First-principles data

- amorphous In-Ga oxide (In:Ga = 1:5), Ga atom (bonded to 4 O at 1.82 to 1.89 Å) (the 5th highest in coupling of 5 such), defect-free, quenched sample 6: r2SCAN (remark: such values missed their lab check; a learned potential made the glass) ⁷¹Ga quadrupole coupling C_Q (eQV_zz/h) -17.8 MHz, EFG asymmetry parameter η 0.78
- α-cristobalite SiO2(101) slab bearing 4.9 single silanols (≡Si-OH) per square nanometer of surface, band of the bend of OH bonded to Si (mixed with the Si-O stretch of OH bonded to Si; motion of the slab's own bonds; one mode per cell) at the reacting site before the step O-H* + Hf(MeCp)2Me(OMe) → O-Hf(MeCp)2Me* + MeOH, cell area 1.6 nm²: rev-vdW-DF2 (remark: such values missed their lab check in r2SCAN+rVV10) harmonic frequency 974 cm⁻¹
- nickel interstitial in amorphous HfAl2O5, in charge state +2, E_F = (E_VBM + E_CBM)/2, averaged over the most favourable site per cell: PBEsol on r²SCAN geometries (remark: not checked against measurements; a learned potential made the glass; the glass settled further in some cells) E_sol (ref. bulk Ni) 1.93 eV, dissolution energy with respect to a free Ni atom -3.53 eV
- cleavage of the In–As bond by HF in water for the In(OH)2(H2O)-AsH2 cluster model of InAs, +1 explicit H₂O, etchant 1 mol/L, metal coordinates the incoming group first: LC-ωPBE-D3(BJ)/SMD//B3LYP-D4 (remark: this method missed its lab check; the metal has fewer neighbors than in many solids, so may react far more easily than its film; the metal may hold too few waters; ωB97M-V's barriers on metals are below measured ones) overall free-energy barrier ΔG‡ (25 °C, largest climb from the reactants or any earlier minimum) 81.8 kJ/mol, log10 of the Eyring rate constant per bond (s⁻¹) at 25 °C and 1 M etchant -1.5
- cubic indium oxide, vacancy–titanium defect pair (VIn–TiIn), In sites with 6 O ligands, mean bond length 2.18 Å, and 6 O ligands, mean bond length 2.19 Å, net spin moment 1 μB when the charge is +1 and 0 μB when it is 0: DD-r²SCAN (remark: one charge is never the lowest (negative U)) configuration-coordinate difference ΔQ between the q = +1 and q = 0 equilibrium geometries 3.43 amu^½ Å, ΔR_max between charge states +1 and 0 0.14 Å
- RuCl2(CO)3(ads) → RuCl(CO)3(ads) + Cl(ads) on RuAl(100) (Al termination, Al precoverage 14.9 nm⁻²), surface cell area 1.07 nm²: r²SCAN+rVV10//rev-vdW-DF2 (remark: the same calculation in rev-vdW-DF2 missed its lab check on clean surfaces' barriers; the layer is metastable; a lower path, on which other bonds change too, may exist) E_TS relative to the gas-phase reactant -4.01 eV
- CO–H bond-breaking step COH* → CO* + H* on Al-terminated D023-ZrAl3(110): harmonic transition-state theory on rev-vdW-DF2 (remark: this method missed its lab check on barriers) log10 of the forward rate constant in s⁻¹ at 200 °C 9.2, log10 of the forward rate constant in s⁻¹ at 300 °C 9.9, log10 of the forward rate constant in s⁻¹ at 400 °C 10.4, log₁₀(k_−1/s⁻¹), reverse step, per site with θ = 1 for each reacting adsorbate, T = 300 °C -0.3
- SiF4 + H2O2 → SiF3OOH + HF (gas-phase protonolysis): r²SCAN-D4//ωB97X-D3(BJ) (remark: the same calculation in ωB97M-V missed its lab check on activation energies) singlet TS enthalpy relative to isolated reactants (T = 298 K) 99.2 kJ/mol
- surface reaction CH3C(CH)OH_ads → CH3C(CH)O_ads + H_ads on single-crystal Ir(100): r²SCAN+rVV10//rev-vdW-DF2 (remark: the same calculation in rev-vdW-DF2 missed its lab check) activation barrier relative to the adsorbed reactant 0.47 eV
- gaseous TiPhCl3, name: trichloro(phenyl)titanium: G0W0@ωB97X-D3(BJ)//ωB97X-D3(BJ) (remark: not checked against measurements) negative of the energy of occupied level 19 relative to vacuum, counted from the highest, degenerate levels grouped 26.7 eV
- Al3Sc (Pm-3m), L12 structure, in shear on (111) along [-1-12], other stresses relaxed: r2SCAN linear-elastic shear modulus 85 GPa
- aqueous cleavage of the Zn-O bond of Zn(OH)(H2O)2-OZn(OH)(H2O)2 (a cluster model of an oxide of In, Ga, Zn or Sn, such as IGZO or ITO) by HF2⁻ with NH4⁺, reactants plus 3 explicit H2O, preformed etchant complex conc. 1 M, incoming group attaches to the metal first: PBE0-D3(BJ)/SMD//B3LYP-D4 (remark: this method missed its lab check; the metal has fewer neighbors than in many solids, so may react far more easily than its film; the metal may hold too few waters; ωB97M-V's barriers on metals are below measured ones; forms with a further bridge, which can be much lower, were left out) Gibbs free energy barrier at 25 °C (largest rise from the reactants or any preceding minimum, including off-path minima) 69.0 kJ/mol, log₁₀(k_TST/s⁻¹) per bond (25 °C, [preassociated etchant] = 1 M) 0.7
- amorphous Ta2O5 with 4.7 OH per nm², reaction O-Hf(C5H5)(NMe2)2* + H2O → O-Hf(C5H5)(NMe2)(OH)* + HNMe2 (co-reactant's ligand exchange; following O-H* + HfCp(NMe2)3 → O-Hf(C5H5)(NMe2)2* + HNMe2; the grafted Hf is bonded to one O of the surface), 1.27 nm² cell: rev-vdW-DF2//r²SCAN+rVV10 (remark: r2SCAN+rVV10 missed its lab check on barriers; a higher saddle may lie on the way; a lower path may exist; one patch of a glass that a learned potential made; other bonds change too; the barrier may be largely the molecule's release from another site; the path ends above the lowest product, and the step's own rise may be far lower; the starting surface has a lower form) effective energy barrier including the desorption step (largest climb from any state to any later state) 1.22 eV
- a free-standing (110) film of 4 cation layers cut from α-PbO2-type (Pbcn) TiO2, indexed on a 4.5 × 5.5 × 4.9 Å cell, with 2 HF taken up on each face per 35 Å² cell: r²SCAN+rVV10 (remark: not checked against measurements; these methods wrongly put other TiO2 phases below rutile) relative energy (bulk P42/mnm rutile plus free HF at 0 K taken as zero) -137.1 meV per cation, energy of the parent bulk crystal relative to bulk rutile (P42/mnm) -26.6 meV per cation
- Ru (ruthenium) (P63/mmc), substitutional-interstitial Ni-O pair (Ni on the Ru site), supercell of 96 sites, d_pair = 1.75 Å, no host neighbors in common, CN(O–Ru) = 3: r2SCAN closest O-Ru contact 1.92 Å
- an extra K atom in amorphous MoN, relaxed from the largest voids, mean over sites: RPBE on r²SCAN geometries (remark: the same calculation in r2SCAN missed its lab check; a learned potential made the glass; other atoms move most in some hops; the glass settled further at some sites; single hops understate the barrier to diffusion) E_m of the easiest single hop 1.55 eV
- amorphous Ga2O3, Ga atom (bonded to 4 O; to 5 O without the defect; 2.10 Å from the defect) at an O vacancy (charge +2; the missing O was bonded to 3 Ga; nearest metals Ga at 1.6 Å, Ga at 2.0 Å, Ga at 2.1 Å, Ga at 3.6 Å and Ga at 3.6 Å): r2SCAN (remark: not checked against measurements; a learned potential made the glass; includes a lasting rearrangement of the glass; without the cell's charged background, about 0.2 eV higher per unit of positive charge; with the core hole its sign may differ) initial-state gallium 1s core-electron binding energy minus its mean value in the film without defects 0.10 eV, defect-induced initial-state shift in the Ga 1s binding energy of the same atom -0.05 eV
- Si dangling bond (backed by three O) with added O near the interface of SiO2 on Si0.75Ge0.25(110) strained to Si, 4.3 Å into the a-SiO2 from interface 2: r2SCAN (remark: one site in one model; a lower electronic state wasn't relaxed; the site was built around H, so may be tight; a lower structure may be missing; not checked against measurements) detachment energy of oxygen as a free atom, with the charge state staying at -1 7.11 eV
- single Rh adatom on Rh(111) at an N coverage of 0.25 ML: PBEsol (remark: the added element's arrangement is assumed) nearest-neighbor N distance at the lowest-energy site 1.86 Å, adatom height at the lowest-energy site, relative to the outermost atom of the clean surface 1.03 Å, Bader charge at the most stable site 0.52 e, magnitude of the adatom's Hirshfeld magnetic moment (spin only) at the lowest-energy site 0.00 μ_B
- *MoO2I2 + *Al → *MoO2I + *AlI on Mo(111): optB88-vdW//rev-vdW-DF2 (remark: the same calculation in rev-vdW-DF2 missed its lab check; a bond is so stretched that an adsorbate may be little more than its pieces; the barrier may be far too high, as the path may not begin at the reactant's lowest pose) activation energy E_a (reference: reactants adsorbed separately) 1.06 eV
- SiH(NMe2)3 adsorbed on bare β-Si3N4(0001), coverage 0.67 × 10¹⁴ cm⁻², molecular state: ωB97M-V//r²SCAN+rVV10 (remark: not checked against measurements; the surface is metastable, as it has a lower form; at best metastable, as a reacted form is lower in r2SCAN+rVV10) adsorption energy (negative if bound) -3.56 eV
- bare Si(100)-p(2×2) with buckled dimers, reaction AlCl3 → AlCl2* + Cl* (dissociative adsorption), 1.18 nm² supercell: HSE06-D3(BJ)//r²SCAN+rVV10 (remark: its k-points omit Γ, so the gap may be too wide) calculated thin-slab band gap with surface states for the starting surface 0.80 eV, E_HOMO − E_vac of the slab before the reaction step -5.50 eV, energy of the slab's lowest unoccupied state relative to the vacuum level before reaction -4.70 eV, calculated E_gap (thin slab, incl. surface states, products adsorbed) 0.68 eV
- H atom in an interstitial position near the boundary between orthorhombic Hf0.5Zr0.5O2(100) and amorphous SiO2, 2.3 Å from interface 1 on the orthorhombic Hf0.5Zr0.5O2 side, q = +1: bonded to 1 O, q = -1: bonded to 1 Si: HISS (remark: one site in one model; shallow levels aren't counted; its depth differs with its charge) lowest-formation-energy charge state at the VBM of orthorhombic Hf0.5Zr0.5O2 1 e, stable charge state (E_F at CBM of orthorhombic Hf0.5Zr0.5O2) -1 e
- ferroelectric orthorhombic hafnium oxide, titanium–nitrogen defect pair (TiHf–NO), charge 0, spin 1/2, on the O site with 3 Hf at a mean 2.10 Å, about C1 symmetry, nucleus: O with 3 Hf at 2.04 to 2.15 Å, 2.86 Å from the atom with the most spin: r²SCAN on HSE06 geometries (remark: this charge is never the stable one; the electron may be partly the host's own; in a test radical the isotropic part was over 25% off the all-electron value) isotropic hyperfine interaction with the oxygen-17 nucleus -7.63 MHz, axial component of the ¹⁷O hyperfine tensor, (A∥ − A_iso)/2 -3.32 MHz
- a-LaAlO3, reaction Al-O + CH3OH → Al-OCH3 + H-O of one molecule with one Al-O bond, at one 1.78 Å bond picked for a low transition state and for a low product, with the attacked Al bonded to 4 O, and the leaving O to 3 Al and 1 La at angles of 91°, 92° and 175° to the bond: r²SCAN+rVV10 (remark: not checked against measurements; a learned potential made the glass; the search is unsure in glasses with a metal) insertion energy of the intact molecule from the gas phase to a site beside the bond in the empty glass 0.05 eV
- the reaction Nb(CH3O)5(g) + 2 SiCl4(g) + 3/2 H2(g) → NbSi2(s) + 5 HCHO(g) + 8 HCl(g): r²SCAN+rVV10//rev-vdW-DF2 (remark: this method missed its lab check, putting depositions too far uphill) electronic contribution to the reaction energy 14.71 eV, reaction free energy at 200 °C with each gas at 1 bar 7.95 eV, reaction free energy at 300 °C with each gas at 1 bar 6.74 eV, reaction free energy at 400 °C with each gas at 1 bar 5.55 eV
- La–Y co-doped polar o-phase HfO2 (Pca2_1) with La on 3.12% and Y on 3.12% of cation sites, compensated by vacancies on 1.56% of O sites, stress-free boundary conditions, one quasirandom Hf30LaYO63 simulation cell, whole-cell polarization switching that swaps polar and spacer layers: PBEsol (remark: the same calculation in r2SCAN+rVV10 missed its lab check; another path to the same state is lower; real films switch at far lower fields) homogeneous-switching coercive field from the path's steepest slope, forward 16.4 MV/cm, homogeneous-switching coercive field from the path's steepest slope, backward 14.3 MV/cm
- an antiparallel bilayer of MgCl2 on PtS2 in AbC BaC stacking, sites lettered from the bottom, anions in capitals, strained to a common lattice: HSE06 on r²SCAN+rVV10 geometries (remark: not checked against measurements) energy of the top of the valence band measured from the vacuum level on the upper side, at 0.50 of the distance from Γ to K -6.919 eV, fraction of the VBM state localized on layer 1 from the bottom 99 %, fraction of the VBM state localized on layer 2 from the bottom 1 %, CBM with respect to the top-surface vacuum level (at 0.46 of the distance from Γ to M) -4.287 eV, proportion of the conduction-band-edge state localised in layer 1 from the bottom 99 %, proportion of the conduction-band-edge state localised in layer 2 from the bottom 1 %
- adsorbate-free Ni(111) surface, ordered monolayer of the thiol C12H23F3S (R-SH → RS* + ½ H2, R = 12,12,12-trifluorododecyl), Γ = 4.81 molecules nm⁻², 1/cell: r²SCAN+rVV10 on rev-vdW-DF2 geometries (remark: not checked against measurements; uncertain by about 0.2 μB) m_spin(coated FM slab) − m_spin(uncoated FM slab) -0.4 μB per molecule
- W/o-Hf0.5Zr0.5O2/W stack in short circuit ((001)-oriented Pca2_1 film, (110)-oriented metal), 8 cation planes thick, ordered alloy, bcc W strained to fit the film, abrupt single-domain model, polarization counted from cubic fluorite, with V in place of all the outermost cations and 1/2 O added for each outermost cation at its top interface: PBEsol with a finer k-mesh on r²SCAN+rVV10 geometries (remark: not checked against measurements; an energy is sensitive to spin) energy difference between the two polarisation directions (upward minus downward) -0.69 J m⁻²
- GaN(0001) with 0.75 ML F (relative to top-layer Ga), ligand transfer F* + TiCl4 → Cl* + TiFCl3, which hands Cl to a top Ga atom (originally bonded to 3 N and 3 F), 1.40 nm² surface cell: HSE06-D3(BJ)//r²SCAN+rVV10 (remark: r2SCAN+rVV10 missed its lab check on barriers; a higher saddle may lie on the way; a lower path may exist; a more strongly bound state lies off this path; other bonds change too; the polar slab has an unscreened field; the saddle may be that of another motion) overall activation barrier including product desorption (maximum energy increase from any state to a subsequent one) 2.05 eV
- pristine NiSi(010) in the Pnma setting with b as the smallest lattice parameter, Ti atom (in I2Ti; bonded to 2 I, and to 3 Si and 3 Ni of the surface) of reacted TiI4 (split into I2Ti (on Ni and Si), I (on Si) and I (on Ni)), adsorbate coverage of 0.89 per nm²: RPBE ΔSCF on r²SCAN+rVV10 geometries (remark: its lab check passed, but had no case like this; the thin slab distorts; the surface is metastable, as it has a lower form; its calibration, in a metal, may not carry over; other products may be lower; less sure for a transition metal in a compound) Ti 2p3/2 BE (vs. E_F, one-point calibration to experiment) 454.17 eV